DFT results

formula & symmetry & functional & result \\
\hline
C16H14N4S2 & Pc & r2SCAN+rVV10 & C 2p PDOS per atom integrated over occupied states 2.7; occupied C 2p band centre relative to the VBM -4.95 eV; H 1s PDOS per atom integrated over occupied states 0.7; occupied H 1s band centre relative to the VBM -5.73 eV; N 2p PDOS per atom integrated over occupied states 3.6; occupied N 2p band centre relative to the VBM -3.66 eV \\
Sr3ZnGa & Cmcm & r2SCAN+rVV10 & Zn 3d PDOS per atom integrated over occupied states 10; occupied Zn 3d band center relative to the Fermi level -7.25 eV; Ga 4s PDOS per atom integrated over occupied states 1.7; occupied Ga 4s band center relative to the Fermi level -5.60 eV; Ga 4p PDOS per atom integrated over occupied states 3.4; occupied Ga 4p band center relative to the Fermi level -0.94 eV \\
Fe2Sc2Pa & Immm & r2SCAN & Pa 6d PDOS per atom integrated over occupied states 3.8; occupied Pa 6d band center relative to the Fermi level -2.40 eV; Pa 5f PDOS per atom integrated over occupied states 1.8; occupied Pa 5f band center relative to the Fermi level -1.36 eV; Sc 3d PDOS per atom integrated over occupied states 1.7; occupied Sc 3d band center relative to the Fermi level -1.68 eV \\
Ba3Ag3Ga & C2/m & r2SCAN & Ga 4p PDOS per atom integrated over occupied states 2.9; occupied Ga 4p band center relative to the Fermi level -1.79 eV \\
Li3AlB2O6 & P-1 & r2SCAN & Al 3p PDOS per atom integrated over occupied states 0.7; occupied Al 3p band centre relative to the VBM -4.33 eV; B 2p PDOS per atom integrated over occupied states 1.1; occupied B 2p band centre relative to the VBM -4.38 eV; O 2p PDOS per atom integrated over occupied states 5.1; occupied O 2p band centre relative to the VBM -2.74 eV \\
AgMn(IO3)4 & P-1 & r2SCAN+rVV10 & Ag 4d PDOS per atom integrated over occupied states 9.9; occupied Ag 4d band centre relative to the VBM -1.51 eV; Mn 3d PDOS per atom integrated over occupied states 4.9; occupied Mn 3d band centre relative to the VBM -3.00 eV; I 5p PDOS per atom integrated over occupied states 2.1; occupied I 5p band centre relative to the VBM -6.16 eV \\
Ga3RhSc2 & P63/mmc & r2SCAN & Sc 3d PDOS per atom integrated over occupied states 1.8; occupied Sc 3d band center relative to the Fermi level -2.02 eV; Rh 4d PDOS per atom integrated over occupied states 8.3; occupied Rh 4d band center relative to the Fermi level -3.04 eV; Ga 4s PDOS per atom integrated over occupied states 1.0; occupied Ga 4s band center relative to the Fermi level -7.30 eV \\
BaLaNiS3 & Cmcm & r2SCAN+rVV10 & Ba 5p PDOS per atom integrated over occupied states 6.0; occupied Ba 5p band centre relative to the VBM -13.24 eV; La 5d PDOS per atom integrated over occupied states 1.9; La 4f PDOS per atom integrated over occupied states 0.2; occupied La 4f band centre relative to the VBM -1.97 eV; Ni 3d PDOS per atom integrated over occupied states 8.7 \\
SnS2C2N2 & P-1 & r2SCAN+rVV10 & Sn 5s PDOS per atom integrated over occupied states 1.8; occupied Sn 5s band centre relative to the VBM -4.63 eV; Sn 5p PDOS per atom integrated over occupied states 1.3; occupied Sn 5p band centre relative to the VBM -3.96 eV; C 2p PDOS per atom integrated over occupied states 2.1; occupied C 2p band centre relative to the VBM -4.79 eV \\
Li2TlMnCl6 & P-1 & r2SCAN+U+rVV10 & Tl 6s PDOS per atom integrated over occupied states 1.9; occupied Tl 6s band centre relative to the VBM -3.40 eV; Tl 6p PDOS per atom integrated over occupied states 0.7; Mn 3d PDOS per atom integrated over occupied states 5.1; occupied Mn 3d band centre relative to the VBM -4.16 eV; Cl 3p PDOS per atom integrated over occupied states 5.6 \\
M'-type TaTbO4 & - & r2SCAN & Tb 5d PDOS per atom integrated over occupied states 1.1; occupied Tb 5d band centre relative to the VBM -2.83 eV; Ta 5d PDOS per atom integrated over occupied states 2.3; occupied Ta 5d band centre relative to the VBM -3.48 eV; O 2p PDOS per atom integrated over occupied states 4.9; occupied O 2p band centre relative to the VBM -2.14 eV \\
ThCr2Si2-type Rh2SrAs2 & - & r2SCAN & Rh 4d PDOS per atom integrated over occupied states 8.2; occupied Rh 4d band center relative to the Fermi level -3.38 eV; As 4s PDOS per atom integrated over occupied states 1.7; occupied As 4s band center relative to the Fermi level -12.08 eV; As 4p PDOS per atom integrated over occupied states 3.8; occupied As 4p band center relative to the Fermi level -4.38 eV \\
La2Ni4ZnSb3 & P-4m2 & r2SCAN & La 5d PDOS per atom integrated over occupied states 2.4; occupied La 5d band center relative to the Fermi level -2.57 eV; La 4f PDOS per atom integrated over occupied states 0.2; occupied La 4f band center relative to the Fermi level -1.81 eV; Ni 3d PDOS per atom integrated over occupied states 9.0; occupied Ni 3d band center relative to the Fermi level -1.78 eV \\
Sc2SeBr2 & R-3m & r2SCAN+rVV10 & Sc 3d PDOS per atom integrated over occupied states 1.9; occupied Sc 3d band center relative to the Fermi level -3.21 eV; Se 4p PDOS per atom integrated over occupied states 4.7; occupied Se 4p band center relative to the Fermi level -5.64 eV; Br 4p PDOS per atom integrated over occupied states 5.4; occupied Br 4p band center relative to the Fermi level -5.30 eV \\
Ti2Ru5AlB2 & P4/mbm & r2SCAN & B 2p PDOS per atom integrated over occupied states 2.4; occupied B 2p band center relative to the Fermi level -4.17 eV \\
Ga3ZnSr2Ge4 & P-4m2 & r2SCAN & Zn 3d PDOS per atom integrated over occupied states 10; occupied Zn 3d band center relative to the Fermi level -7.76 eV; Ga 4s PDOS per atom integrated over occupied states 1.2; occupied Ga 4s band center relative to the Fermi level -6.99 eV; Ga 4p PDOS per atom integrated over occupied states 2.2; occupied Ga 4p band center relative to the Fermi level -4.43 eV \\
Rb2PaMoO6 & I4/mmm & r2SCAN & Rb 4p PDOS per atom integrated over occupied states 5.9; occupied Rb 4p band centre relative to the VBM -10.54 eV; Pa 6d PDOS per atom integrated over occupied states 1.7; occupied Pa 6d band centre relative to the VBM -4.71 eV; Pa 5f PDOS per atom integrated over occupied states 1.6; occupied Pa 5f band centre relative to the VBM -3.51 eV \\
SnPd9Hf2 & P4/mmm & r2SCAN & Sn 5p PDOS per atom integrated over occupied states 2.4; occupied Sn 5p band center relative to the Fermi level -4.47 eV \\
CmZr2F12 & C2/m & r2SCAN & F 2p PDOS per atom integrated over occupied states 5.5; occupied F 2p band center relative to the Fermi level -1.94 eV \\
Ca3Si2As4 & P21/c & r2SCAN & Si 3p PDOS per atom integrated over occupied states 2.5; As 4s PDOS per atom integrated over occupied states 1.7; occupied As 4s band centre relative to the VBM -10.28 eV; As 4p PDOS per atom integrated over occupied states 4.4; occupied As 4p band centre relative to the VBM -2.11 eV \\
Al6Au2Ba2Si3 & I4mm & r2SCAN & Si 3p PDOS per atom integrated over occupied states 3.3; occupied Si 3p band center relative to the Fermi level -3.46 eV \\
ScTlGeCl6 & P312 & r2SCAN+rVV10 & Ge 4p PDOS per atom integrated over occupied states 1.5; Cl 3p PDOS per atom integrated over occupied states 5.4; occupied Cl 3p band centre relative to the VBM -2.57 eV \\
BiCs3F8 & P63mc & r2SCAN & F 2p PDOS per atom integrated over occupied states 5.6; occupied F 2p band centre relative to the VBM -2.90 eV \\
V5Cr4Al & P4/mmm & r2SCAN & V 3d PDOS per atom integrated over occupied states 3.9; occupied V 3d band center relative to the Fermi level -1.66 eV; Cr 3d PDOS per atom integrated over occupied states 5.2; occupied Cr 3d band center relative to the Fermi level -1.67 eV; Al 3p PDOS per atom integrated over occupied states 2.5; occupied Al 3p band center relative to the Fermi level -3.16 eV \\